- substitutional N at the O site in amorphous InGaZnO4, nearest neighbors of the original O atom: Zn (1.97 Å), Ga (2.01 Å), In (2.11 Å), In (2.54 Å): HISS (remark: a learned potential made the glass; not checked against measurements, and a related check on crystals missed; a single hole may be bound too weakly; one site in one model) effective U of the defect 0.54 eV